Calculations on neutral silver on the indium site in Y3PtAuAgIn3 in No. 143 (27-atom supercell, referenced to the pure elements) with PET-OMAD-S (machine-learned potential) yield a defect formation energy of 0.62 eV.
Calculations on a neutral vacant rubidium site in RbPd2F5 in No. 74 (32-atom supercell, referenced to the pure elements) with DFT-HSE06 (remark: doubtful: it includes the strain energy of another functional's geometry) yield a defect formation energy of 4.00 eV.